r2SCAN run on Ag₂BeSnS₄(001) in I4̄2m, no. 121, a half-occupied layer of Ag termination above 2 S finished: outer atoms move out from slab middle (Ag) = -0.97 Å
r2SCAN run on Mg₂Te₃O₈(201) in C2/c, no. 15, Te (out of MgTe) termination above O, O, O, O, Mg (out of MgTe), Te, MgTe, O, O, O, O, O, O, O, O, MgTe and Te finished: outer atoms move out from slab middle (Te) = 0.01 Å
r2SCAN run on AgAlSeS(010) in Cc, no. 9, AgSe termination above Al finished: outer atoms move out from slab middle (Se) = 0.45 Å, outer atoms move out from slab middle (Ag) = -0.58 Å
r2SCAN run on FePd₅(010) in Cmmm, no. 65, 2 Pd termination above FePd finished: outer atoms move out from slab middle (Pd) = -0.03 Å
r2SCAN+rVV10 run on Te₂SO₇(100) in Pmn2₁, no. 31, O termination above Te finished: outer atoms move out from slab middle (O) = 0.09 Å
r2SCAN run on Ba₆Y₂W₃O₁₈(101̄4) in R3̄m, no. 166, Ba termination above O finished: outer atoms move out from slab middle (Ba) = -0.19 Å
r2SCAN+rVV10 run on K2AuSb in Cmcm, (310) surface, ending in Sb over 2 K finished: outer atoms move out from slab middle (Sb) = -0.05 Å
r2SCAN run on MoPt2-type VPt₂(110) in Immm, no. 71, VPt₂ termination above VPt₂ finished: outer atoms move out from slab middle (Pt) = -0.02 Å, outer atoms move out from slab middle (V) = -0.05 Å
r2SCAN run on Y₅MgZn₄(101) in P4/mmm, no. 123, YZn termination above YZn and YMg finished: outer atoms move out from slab middle (Y) = -0.13 Å, outer atoms move out from slab middle (Zn) = -0.11 Å
r2SCAN run on K3LiP2O7 in C2221, (110) surface, ending in O over Li and O finished: outer atoms move out from slab middle (O) = -0.05 Å
r2SCAN run on Ba₂LaNbO₆(111) in C2/m, no. 12, O termination above O and O finished: outer atoms move out from slab middle (O) = -0.46 Å
r2SCAN+rVV10 run on PtBi₂(100) in Pbca, no. 61, Bi termination above Bi and 2 Pt finished: outer atoms move out from slab middle (Bi) = -0.05 Å
r2SCAN+U run on CaVO2 in R-3m, (10-14) surface, ending in CaVO2 over CaVO2 finished: outer atoms move out from slab middle (O) = -0.02 Å, outer atoms move out from slab middle (V) = -0.12 Å, outer atoms move out from slab middle (Ca) = 0.06 Å
r2SCAN run on SrAg₂S₂(101̄1) in P3̄m1, no. 164, Ag termination above S finished: outer atoms move out from slab middle (Ag) = -0.70 Å
r2SCAN run on monoclinic Ca₂Nb₂O₇(100), O termination above Nb, O and NbO finished: outer atoms move out from slab middle (O) = 0.48 Å
r2SCAN+rVV10 run on AgIn₃P₂Se₂(001) in P4̄m2, no. 115, a half-occupied layer of Ag termination above Se finished: outer atoms move out from slab middle (Ag) = -1.32 Å
r2SCAN run on ScNi₂Si₂(101) in I4/mmm, no. 139, a half-occupied layer of Sc termination above Ni finished: outer atoms move out from slab middle (Sc) = -0.39 Å
r2SCAN+rVV10 run on RbYbS₂(101̄1) in R3̄m, no. 166, a half-occupied layer of S termination above a half-occupied layer of Yb, a half-occupied layer of S and Rb finished: outer atoms move out from slab middle (S) = -0.04 Å
r2SCAN run on Li8PtO6 in R-3, (2-1-13) surface, ending in Li over Li, Li and O finished: outer atoms move out from slab middle (Li) = -0.04 Å
r2SCAN+rVV10 run on V₂O₅(001) in Pnma, no. 62, a half-occupied layer of O termination above O, O, V, 2 O, V, V, 2 O, V, O, O, 2 O and O finished: outer atoms move out from slab middle (O) = -0.04 Å
r2SCAN run on Mg₂GaSbN₄(110) in Pmn2₁, no. 31, GaN termination above MgN finished: outer atoms move out from slab middle (N) = 0.02 Å, outer atoms move out from slab middle (Ga) = -0.33 Å
r2SCAN run on β-Ca₂SiO₄(010) in P2₁/c, no. 14, a half-occupied layer of Ca₂O₂ termination above CaO₂, Si, 2 O, Si, CaO₂ and Ca₂O₂ finished: outer atoms move out from slab middle (Ca) = -0.22 Å, outer atoms move out from slab middle (O) = -0.11 Å
r2SCAN run on ceria (CeO₂) in Fm3̄m, no. 225, (110) surface, CeO₂ termination above CeO₂ finished: outer atoms move out from slab middle (O) = -0.04 Å, outer atoms move out from slab middle (Ce) = -0.17 Å
r2SCAN run on MgHfF₆(100) in Fm3̄m, no. 225, a half-occupied layer of F termination above MgHfF₄ finished: outer atoms move out from slab middle (F) = 0.05 Å